Simulation summary

[r2SCAN] LiLaReO5 (space group C2/c): current spin polarization P (maximized over direction) = 0.0 %, maximum altermagnetic spin splitting = 0.00 eV, mean altermagnetic band splitting = 0.000 eV, stabilization energy of the best altermagnetic state over the best non-altermagnetic state = -5.6 meV per magnetic atom
[r2SCAN] Cu2OCl2 (space group Fddd): current spin polarization P (maximized over direction) = 0.0 %, maximum altermagnetic spin splitting = 0.00 eV, mean altermagnetic band splitting = 0.000 eV, stabilization energy of the best altermagnetic state over the best non-altermagnetic state = -4.9 meV per magnetic atom
[r2SCAN+rVV10] KCoTaCl7 (space group P4_2/mmc): current spin polarization P (maximized over direction) = 0.0 %, maximum altermagnetic spin splitting = 0.00 eV, mean altermagnetic band splitting = 0.000 eV, stabilization energy of the best altermagnetic state over the best non-altermagnetic state = 0.0 meV per magnetic atom
[r2SCAN+U] LiMn2O2F3 (space group Cmcm): current spin polarization P (maximized over direction) = 0.0 %, maximum altermagnetic spin splitting = 0.00 eV, mean altermagnetic band splitting = 0.000 eV, stabilization energy of the best altermagnetic state over the best non-altermagnetic state = -38.5 meV per magnetic atom
[r2SCAN] La2CuRuO6 (space group P2_1/c): current spin polarization P (maximized over direction) = 0.0 %, maximum altermagnetic spin splitting = 0.00 eV, mean altermagnetic band splitting = 0.000 eV, stabilization energy of the best altermagnetic state over the best non-altermagnetic state = -30.2 meV per magnetic atom
[r2SCAN] Rb2NaCuF6 (space group Fm-3m): current spin polarization P (maximized over direction) = 0.0 %, maximum altermagnetic spin splitting = 0.00 eV, mean altermagnetic band splitting = 0.000 eV
[r2SCAN] RbCuNiF6 (space group Imma): current spin polarization P (maximized over direction) = 0.0 %, maximum altermagnetic spin splitting = 0.00 eV, mean altermagnetic band splitting = 0.000 eV, stabilization energy of the best altermagnetic state over the best non-altermagnetic state = -39.1 meV per magnetic atom
[r2SCAN+U] MoPO4 (space group Pnma): current spin polarization P (maximized over direction) = 0.0 %, maximum altermagnetic spin splitting = 0.00 eV, mean altermagnetic band splitting = 0.000 eV, stabilization energy of the best altermagnetic state over the best non-altermagnetic state = -0.5 meV per magnetic atom
[r2SCAN+U] Sr2MoO4 (space group I4/mmm): current spin polarization P (maximized over direction) = 0.0 %, maximum altermagnetic spin splitting = 0.00 eV, mean altermagnetic band splitting = 0.000 eV, stabilization energy of the best altermagnetic state over the best non-altermagnetic state = -1.5 meV per magnetic atom
[r2SCAN] Ag3F8 (space group P2_1/c): current spin polarization P (maximized over direction) = 0.0 %, maximum altermagnetic spin splitting = 0.00 eV, mean altermagnetic band splitting = 0.000 eV, stabilization energy of the best altermagnetic state over the best non-altermagnetic state = -1.2 meV per magnetic atom
[r2SCAN+U] MnSbO4 (space group P2_1/c): current spin polarization P (maximized over direction) = 0.0 %, maximum altermagnetic spin splitting = 0.00 eV, mean altermagnetic band splitting = 0.000 eV, stabilization energy of the best altermagnetic state over the best non-altermagnetic state = -27.0 meV per magnetic atom
[r2SCAN+U] MnI2 (space group P-3m1): current spin polarization P (maximized over direction) = 0.0 %, maximum altermagnetic spin splitting = 0.00 eV, mean altermagnetic band splitting = 0.000 eV